formula; system; functional; remark; screening contribution to the Si 2p binding-energy shift with respect to the average inside the a-Si3N4 without the defect [eV]
SiO2-on-Si3N4 structure; "Si atom (bonded to 2 O at 1.65 to 1.66 Å and 2 N at 1.70 to 1.71 Å; 1.6 Å from the defect's centre; 1.3 Å into the amorphous Si3N4 from the interface) at an O vacancy (charge +2; 0.2 Å into the amorphous SiO2 from the interface) in a stack"; PBEsol ΔSCF on HSE06 geometries; "atoms' shifts narrowly missed their lab check; one small model of the interface; the defect has rebonded away from its first site; the frozen core made Si's shifts 12% too large in test molecules"; 0.31